Simulation summary

## Cu2ZnSiTe2Se2 (space group C2), substitutional Al impurity at the Si site
a hydrogen-like model (on r2SCAN's band mass) results
remark: a hydrogen-like estimate
acceptor ionization energy: 0.05 eV
deepest defect level measured from the nearest band edge: 0.05 eV

## Ag2Ga2Te3S (space group C2), substitutional As impurity at the S site
r2SCAN+rVV10, against HSE06's band edges results
acceptor ionization energy: 0.56 eV
deepest defect level measured from the nearest band edge: 0.56 eV

## MgZn3Se4 (space group P-43m), substitutional Ag impurity at the Mg site
r2SCAN, against HSE06's band edges results
acceptor ionization energy: 0.92 eV
deepest defect level measured from the nearest band edge: 0.92 eV

## β-magnesium orthosilicate, substitutional Ga impurity at the Si site
r2SCAN, against HSE06's band edges results
acceptor ionization energy: 1.71 eV
deepest defect level measured from the nearest band edge: 1.71 eV

## pyrite-type SiN2, substitutional Ge impurity at the Si site
r2SCAN, against HSE06's band edges results
acceptor ionization energy: 4.22 eV
deepest defect level measured from the nearest band edge: 2.52 eV

## Al2HfO5 (space group Cmcm), substitutional Mg impurity at the Al site
r2SCAN, against HSE06's band edges results
acceptor ionization energy: 1.37 eV
deepest defect level measured from the nearest band edge: 1.37 eV

## scandium(III) selenide (space group Fddd), substitutional Na impurity at the Sc site
a hydrogen-like model (on r2SCAN's band mass) results
remark: a hydrogen-like estimate
acceptor ionization energy: 0.01 eV
deepest defect level measured from the nearest band edge: 0.06 eV

## Ca3GeH2 (space group Cmcm), Na on Ca's site
r2SCAN, against HSE06's band edges results
acceptor ionization energy: 0.17 eV
deepest defect level measured from the nearest band edge: 0.17 eV

## Ag2MgGeSe4 (space group I-4), substitutional Al impurity at the Ge site
r2SCAN+rVV10, against HSE06's band edges results
acceptor ionization energy: 0.10 eV
deepest defect level measured from the nearest band edge: 0.10 eV

## AgGaTeS (space group Cc), substitutional Mn impurity at the Ga site
r2SCAN+rVV10, against HSE06's band edges results
acceptor ionization energy: 0.51 eV
deepest defect level measured from the nearest band edge: 0.51 eV

## ZnGaAlO4 (space group Imma), Mg on Ga's site
r2SCAN, against HSE06's band edges results
acceptor ionization energy: 1.11 eV
deepest defect level measured from the nearest band edge: 1.11 eV

## 2H-WS2 (space group P63/mmc), Ti on W's site
r2SCAN+rVV10, against HSE06's band edges results
acceptor ionization energy: 0.34 eV
deepest defect level measured from the nearest band edge: 0.73 eV

## Ca3Si2P4 (space group P21/c), Ni on Si's site
r2SCAN, against HSE06's band edges results
acceptor ionization energy: 0.49 eV
deepest defect level measured from the nearest band edge: 0.49 eV

## Sc2GeTe4 (space group C2/m), Sb on Te's site
a hydrogen-like model (on r2SCAN+rVV10's band mass) results
remark: a hydrogen-like estimate
acceptor ionization energy: 0.00 eV
deepest defect level measured from the nearest band edge: 0.00 eV

## diamond-cubic germanium, Co at a substitutional site
r2SCAN, against HSE06's band edges results
acceptor ionization energy: 0.16 eV
deepest defect level measured from the nearest band edge: 0.16 eV

## zinc-blende indium arsenide (space group F-43m), substitutional Li impurity at the In site
a hydrogen-like model (on r2SCAN+rVV10's band mass) results
remark: a hydrogen-like estimate
acceptor ionization energy: 0.02 eV
deepest defect level measured from the nearest band edge: 0.09 eV